DFT (LDA) gives a (110) slab of cubic MgScNiCu (F-43m) (4.4 Å slab) a workfunction of 3.0 eV.